crystal	system	method	remark	result
clean Si(001)-2x1	reaction SbH3(g) → SbH2* + H* (dissociative adsorption; SbH2 goes to the Si atom and H to the Ge atom) at the two atoms of one dimer (bare Si and bare Ge), 2.36 nm² surface cell	rev-vdW-DF2//r2SCAN+rVV10	not checked against measurements	E_ads of the unreacted molecule (negative = bound) -0.85 eV; overall reaction energy, from the separated reactants to the product -1.94 eV
amorphous-phase SiO2, θ(F) = 4.1 nm⁻²	ligand transfer F* + Si(CH3)4 → CH3* + SiF(CH3)3, which hands CH3 to a top Si atom (originally bonded to 3 O and 1 F), 1.45 nm² surface cell	HSE06-D3(BJ)//r2SCAN+rVV10	not checked against measurements; one patch of a glass that a learned potential made	adsorption energy E_ads prior to reaction, with negative values for exothermic adsorption -0.57 eV; overall reaction energy, separated reactants to separated products -0.23 eV; E(adsorbed products) − E(separated reactants) -0.51 eV; energy of the desorbed gaseous product relative to its adsorbed state 0.28 eV